Simulation summary

| formula | space group | theory | result |
|---|---|---|---|
| CaGa2Al6 | P4/mmm | r2SCAN meta-GGA | interband imaginary permittivity ε″ at 0.5 eV 63; interband imaginary permittivity ε″ at 0.75 eV 47; interband imaginary permittivity ε″ at 1 eV 50; interband imaginary permittivity ε″ at 1.25 eV 55; interband imaginary permittivity ε″ at 1.5 eV 47; interband imaginary permittivity ε″ at 2 eV 40 |
| Al1 Au6 Sn1 | C2/m | r2SCAN meta-GGA | abs. cross section per particle volume (small sphere in water, 400–700 nm) 15 μm²/μm³; abs. cross section per particle volume (small sphere in water, 700–1350 nm) 2.9 μm²/μm³ |
| Ag1 Hf1 In1 Mg1 | P4mm | r2SCAN meta-GGA | total DOS at the Fermi energy calculated with SOC 0.50 per eV per atom |
| Co3 Rh1 S6 | R-3 | r²SCAN + spin-orbit coupling | spin splitting of the valence band 0.00 meV; valence-band spin-splitting coefficient α 0.00 eV Å; SOC-induced conduction-band spin splitting 0.00 meV; spin-splitting parameter α of the conduction band 0.00 eV Å |
| Br7 Cs3 Ti1 | P4/mbm | r²SCAN+rVV10 | Vzz at the Ti nucleus -0.67 ×10²¹ V/m²; EFG asymmetry (Ti) 0.48; Ti NQCC (absolute value) 3.97 MHz; Ti NQR frequency ν_NQR (highest line) 0.831 MHz |
| MgAu2Zn | P4/mmm | r2SCAN meta-GGA | E_form -0.42 eV atom⁻¹ |
| Cs1 Rb2 Te2 | Cmcm | r²SCAN+rVV10 | Te–Te nearest-neighbor distance 3.04 Å; nearest-neighbour Rb–Te distance 3.52 Å; nearest-neighbour Cs–Te distance 3.77 Å |
| Be1 Cs1 Ho1 S3 | Cmcm | r²SCAN+rVV10 | hole effective mass along the a axis 0.34 m0; mh* (∥ c) 4.2 m0; hole effective mass along [010] 8.6 m0 |